Simulation summary

compound  space group  functional  bulk modulus B [GPa]
Ag2CdSiTeSe3  Cm  DFT (r2SCAN)  49
TiV2O4  C2/m, monoclinic  DFT (r2SCAN)  164
Ga2PbTe  I-42d  r²SCAN+rVV10  40
Rb2Sn2O3  R-3m, rhombohedral  r²SCAN+rVV10  33
SrAg3O4  Pm-3n, cubic  DFT (r2SCAN)  129
Hf5NbN6  C2/m, monoclinic  DFT (r2SCAN)  284
Li2AgGa2  R-3m, rhombohedral  DFT (r2SCAN)  58
Fe3NiP4  Pm, monoclinic  DFT (r2SCAN)  163
Ca3GeN  Pm-3m, cubic  DFT (r2SCAN)  61
Sc3Si2  P4/mbm, tetragonal  DFT (r2SCAN)  95
Rb2PO3  C2/m, monoclinic  r²SCAN+rVV10  35
Ti5NbC5  Cm, monoclinic  r²SCAN+rVV10  225
LiMgVO4  Cmcm, orthorhombic  r²SCAN+rVV10  108
NdMnSi  P4/nmm, tetragonal  DFT (r2SCAN)  75
ScCoRu  Imma  DFT (PBEsol)  187
Sr2Cu2In  Immm, orthorhombic  DFT (PBEsol)  43
SbTe  P-3m1, trigonal  r²SCAN+D4  30
titanium trisulfide  P2_1/m, monoclinic  r²SCAN+D4  41
Pb3CrO6  Cmc2_1, orthorhombic  DFT (PBEsol)  46
InSnBr3  R3c, rhombohedral  r²SCAN+rVV10  11
CoCrO4  Cmcm  DFT (r2SCAN)  84
K2La2Ti3O10  I4/mmm, tetragonal  DFT (r2SCAN)  116
Mn2Pd4AlSn  R-3m, rhombohedral  DFT (r2SCAN)  145
Mn2Fe3Al4  P-3m1, trigonal  DFT (PBEsol)  166
Sr4Se3S  R-3m  r²SCAN+rVV10  48
Y2Ni2In  Cmmm, orthorhombic  DFT (r2SCAN)  84
terbium oxytelluride  I4/mmm, tetragonal  DFT (r2SCAN)  87
lithium tungstate  Fd-3m, cubic  r²SCAN+U  73
HgCd2S3  Cmc2_1, orthorhombic  r²SCAN+rVV10  62
Ca5CdO6  C2/m, monoclinic  DFT (r2SCAN)  121
CaAl5  P6/mmm, hexagonal  DFT (r2SCAN)  67
Li3MoO4  Pmmn, orthorhombic  DFT (r2SCAN)  94